First-principles data

| formula | space group | case | observed | method | remark | calculated bandgap energy [eV] |
|---|---|---|---|---|---|---|
| Ba₂BiSbS₆ | C2/m, #12 | - | - | DFT (r2SCAN) | doubtful: so small a gap may close between the k-points | 0.02 |
| D1a WNi₄ | - | (1 1 0) face, 12.0 Å thick film | - | DFT-PBEsol | - | 0.00 |
| wurtzite MgO | P63mc | - | MgO (magnesia, Fm-3m): band gap 7.8 eV | hybrid DFT (HSE06) | - | 5.08 |
| Pd₇Ga₃ | C2/m, #12 | - | - | vdW-DF | - | 0.00 |